Simulation summary

Formula & Symmetry & Case & Functional & Remark & Result \\
\hline
YPt$_{2}$Cu & I4/mmm & - & DFT (PBEsol) & without LO-TO splitting & highest zone-center phonon 203 cm⁻¹ \\
NaSrAlH$_{6}$ & F-43m & under +3% shear between [001] and [110] & DFT (r2SCAN) & - & lowest optical phonon at the zone centre (negative if imaginary) -117.9 cm⁻¹; mean electronic relative permittivity 3.568; long-wavelength refractive index (mean over directions) 1.889 \\